| Crystal | System | Theory | Remark | Result |
|---|---|---|---|---|
| Ru(101̄1) with adsorbed cyclo-C(CHCH₂)CHCHCHCH | - | r2SCAN+rVV10//rev-vdW-DF2 | the same calculation in rev-vdW-DF2 missed its lab check | formation energy relative to CH₄(g) and H₂(g) 5.17 eV |
| N(CH₃)₂ adsorbed on Ir(111) already carrying 9.7 F adatoms per square nanometre | lateral cell area: 1.03 nm² | rev-vdW-DF2 | this method missed its lab check on clean surfaces | formation energy referenced to gas-phase CH₄, NH₃ and H₂ 0.22 eV; shift in adsorption energy vs. the clean surface (positive if weaker) -0.95 eV |
| molecular O₂ at an interstitial site in a-InGaZnO₄ generated with a cooling rate of 3 K/ps | void-adjacent site, q = 0 geometry: triplet O₂, d(O–Zn) = 2.43 Å, no metal bond on the second O, E_F = E_CBM, referenced to gas-phase O₂ | DD-PBE0 | a learned potential made the glass; not checked against measurements, and a related check on crystals missed; without dispersion; one site in one model | defect formation energy E^f[X^q] for q = -1 -0.05 eV; defect formation energy E^f[X^q] for q = -2 -1.02 eV |
| Mo(111) with adsorbed cyclo-C(CHCH₃)CHCHCHCHCH | - | optB88-vdW//rev-vdW-DF2 | the same calculation in rev-vdW-DF2 missed its lab check | formation energy relative to CH₄(g) and H₂(g) 5.51 eV |
| Rh(CH2CHCHCH)Cp adsorbed on Rh(111) | - | r2SCAN+rVV10//rev-vdW-DF2 | the same calculation in rev-vdW-DF2 missed its lab check; the slab's lower magnetic state isn't used | E_f [reference phases: Rh(s), CH₄(g), H₂(g)] 8.74 eV |